Computed values

## Lu2MgO6Pt(112) slab [#14]
r2SCAN results
surface energy: 1.72 J/m2